Simulation summary

MgCa$_3$O$_4$ (Cmmm, no. 65), (010)-oriented surface
functional: r²SCAN
specific surface energy: 0.79 J/m2

SrO (P6$_3$/mmc, no. 194)
functional: HSE
calculated direct band gap: 4.85 eV
expt.: SrO (phase not stated): smallest direct gap 5.79 eV (2 K, at X)

Ba6Mg19In4 (F-43m)
functional: r²SCAN
ρ: 3.38 g cm⁻³
E$_{compound}$ − E$_{competing}$ phases: 34 meV/atom
cohesive energy per atom: 2.06 eV atom⁻¹
Fermi-level density of states: 0.47 per eV per atom

Ga$_{16}$In$_8$PN$_{23}$ (Pm, no. 6)
functional: HSE
magnetic moment per atom: 0.00 μ_B/atom

Ga8Al8GeSi3Sb8Te4 (P222)
functional: r2SCAN+rVV10
volume per atom: 27.4 Å^3/atom

Zr$_2$NaN$_3$ (I4/mmm, no. 139)
functional: r²SCAN
bulk elastic modulus: 155 GPa

Sn$_2$Ni$_{10}$CsTe$_4$ (P4/mmm, no. 123)
functional: r2SCAN+rVV10
ρ: 7.04 g cm⁻³
E$_{compound}$ − E$_{competing}$ phases: 8 meV/atom
cohesive energy per atom: 4.23 eV atom⁻¹
Fermi-level density of states: 0.52 per eV per atom

NbHf$_4$C$_4$N (Imm2, no. 44), Cu in dilute solid solution
functional: r²SCAN
solution energy of Cu: 2.89 eV
copper solution energy E$_{sol}$ at saturation: 2.89 eV
volume change per Cu solute atom: -0.8 Å^3
excess of the dissolution enthalpy at saturation over its element-referenced value: 0.00 eV

Ti4GaC3Te (R3m)
functional: r²SCAN
volume per atom: 13.5 Å^3/atom

W$_8$Cr$_2$N$_{11}$ (Cmmm, no. 65)
functional: r²SCAN
volume per atom: 11.3 Å^3/atom

Ga$_3$Mn (P4$_2$/mnm, no. 136), (100)-oriented surface
functional: r²SCAN
specific surface energy: 1.11 J/m2

AlAgTi (P2/m, no. 10)
functional: r²SCAN
ρ: 6.12 g cm⁻³
E$_{compound}$ − E$_{competing}$ phases: 54 meV/atom
cohesive energy per atom: 3.96 eV atom⁻¹
Fermi-level density of states: 0.50 per eV per atom

MgBe4Se2S3 (Imm2)
functional: r2SCAN+rVV10, without spin-orbit coupling, at 300 K
electron DOS mass: 0.79 m₀
m*$_{DOS}$,h: 1.48 m₀

SnCuK$_3$Si$_3$ (Pmn2$_1$, no. 31)
functional: r²SCAN
E$_f$: -0.14 eV atom⁻¹

GaBeSiN$_3$ (C222, no. 21), (101)-oriented surface
functional: r²SCAN
VBM depth below vacuum: 6.08 eV

GaY$_2$S (Cmcm, no. 63)
functional: r2SCAN+rVV10
E$_{surf}$ for the lowest-energy termination of the most easily formed face: 0.91 J/m2
work function ϕ of the energetically favoured termination of the easiest-to-form crystal face: 2.85 eV